Simulation summary

| crystal | symmetry | case | method | result | experiment |
|---|---|---|---|---|---|
| GeTeSe | I41/a | - | r2SCAN+rVV10 | calculated density 4.17 g cm⁻³; energy relative to competing phases 72 meV per atom; cohesive energy (E_coh) 3.19 eV atom⁻¹ | GeTeSe (α): density 5.6 g/cm³ |
| monoclinic GaHgTeSeI | Cm | - | r2SCAN+rVV10 | calculated density 6.29 g cm⁻³; cohesive energy (E_coh) 2.51 eV atom⁻¹ | - |
| monoclinic ZnPdIrRuNiY | P2_1/c | - | r2SCAN | calculated density 10.79 g cm⁻³; energy relative to competing phases 85 meV per atom; cohesive energy (E_coh) 5.09 eV atom⁻¹; density of states at the Fermi level 0.68 per eV per atom | - |
| monoclinic TaS3 | P2_1/m | spin polarisation off | r2SCAN | calculated density 5.88 g cm⁻³; cohesive energy (E_coh) 5.14 eV atom⁻¹ | TaS3 (monoclinic, P21/m): density 6.2 g/cm³ (X-ray diffraction) |
| tetragonal Ni5B3 | P4/ncc | - | r2SCAN | calculated density 7.91 g cm⁻³; energy relative to competing phases 32 meV per atom; cohesive energy (E_coh) 5.48 eV atom⁻¹; density of states at the Fermi level 0.36 per eV per atom | - |
| Ruddlesden-Popper Sr2SnO4 | I4/mmm | - | r2SCAN | calculated density 5.72 g cm⁻³; cohesive energy (E_coh) 5.24 eV atom⁻¹ | - |
| tetragonal Ta7Hf7O12H10 | P-4m2 | - | r2SCAN+rVV10 | calculated density 12.26 g cm⁻³; energy relative to competing phases 75 meV per atom; cohesive energy (E_coh) 6.51 eV atom⁻¹; density of states at the Fermi level 0.12 per eV per atom | - |
| triclinic SnCu2O4 | P-1 | - | r2SCAN+U | calculated density 6.20 g cm⁻³ | - |
| monoclinic NbHf2Co2N5 | C2/m | - | r2SCAN | calculated density 9.91 g cm⁻³; energy relative to competing phases 86 meV per atom; cohesive energy (E_coh) 6.33 eV atom⁻¹; density of states at the Fermi level 0.09 per eV per atom | - |
| Mg4V7Tc5O24 | R3 | - | r2SCAN | calculated density 5.39 g cm⁻³; energy relative to competing phases 50 meV per atom; cohesive energy (E_coh) 5.81 eV atom⁻¹; density of states at the Fermi level 0.19 per eV per atom | - |
| tetragonal MnCo3Se4 | I4/mmm | - | r2SCAN+rVV10 | calculated density 6.43 g cm⁻³; energy relative to competing phases 150 meV per atom; cohesive energy (E_coh) 3.97 eV atom⁻¹ | - |
| hexagonal Mo3VN4 | P6_3mc | - | r2SCAN | calculated density 8.36 g cm⁻³; energy relative to competing phases 69 meV per atom; cohesive energy (E_coh) 5.77 eV atom⁻¹; density of states at the Fermi level 0.43 per eV per atom | - |
| trigonal TaO2 | P-3c1 | spin polarisation off | r2SCAN | calculated density 9.68 g cm⁻³; cohesive energy (E_coh) 7.39 eV atom⁻¹ | TaO2 (phase not stated): density 10 g/cm³ (tetragonal) |
| rhombohedral SnAlN | R-3m | - | r2SCAN+rVV10 | calculated density 5.02 g cm⁻³; energy relative to competing phases 337 meV per atom; cohesive energy (E_coh) 4.78 eV atom⁻¹; density of states at the Fermi level 0.28 per eV per atom | - |
| cubic In2Si | Fm-3m | - | r2SCAN | calculated density 5.66 g cm⁻³; energy relative to competing phases 246 meV per atom; cohesive energy (E_coh) 2.91 eV atom⁻¹; density of states at the Fermi level 0.23 per eV per atom | - |
| tetragonal GaPt4Cr3 | P4/mmm | - | r2SCAN | calculated density 14.39 g cm⁻³; energy relative to competing phases 10 meV per atom; cohesive energy (E_coh) 5.03 eV atom⁻¹; density of states at the Fermi level 0.53 per eV per atom | - |
| monoclinic Y2MoO7 | P2_1/c | spin polarisation off | r2SCAN+rVV10 | calculated density 5.28 g cm⁻³; cohesive energy (E_coh) 6.24 eV atom⁻¹ | - |
| trigonal HgSeS3 | P3_1 | - | r2SCAN | calculated density 4.86 g cm⁻³; energy relative to competing phases 74 meV per atom; cohesive energy (E_coh) 2.40 eV atom⁻¹ | - |
| Lu4O5 | I4/m | - | r2SCAN | calculated density 10.66 g cm⁻³; energy relative to competing phases 292 meV per atom; cohesive energy (E_coh) 6.78 eV atom⁻¹; density of states at the Fermi level 0.26 per eV per atom | - |
| Y4FeAs4O | I4mm | - | r2SCAN+rVV10 | calculated density 5.69 g cm⁻³; energy relative to competing phases 47 meV per atom; cohesive energy (E_coh) 5.59 eV atom⁻¹; density of states at the Fermi level 0.25 per eV per atom | - |
| monoclinic B3N3I2 | C2 | - | r2SCAN+rVV10 | calculated density 3.76 g cm⁻³; cohesive energy (E_coh) 5.51 eV atom⁻¹ | - |
| orthorhombic CuBa4O4 | Cmcm | - | r2SCAN | calculated density 6.16 g cm⁻³; energy relative to competing phases 47 meV per atom; cohesive energy (E_coh) 5.01 eV atom⁻¹; density of states at the Fermi level 0.04 per eV per atom | - |
| monoclinic HfZn3O5 | Pc | - | r2SCAN | calculated density 7.29 g cm⁻³; energy relative to competing phases 30 meV per atom; cohesive energy (E_coh) 5.10 eV atom⁻¹ | - |
| cubic Sn2Cs2Se3 | P2_13 | - | rev-vdW-DF2 | calculated density 4.79 g cm⁻³ | - |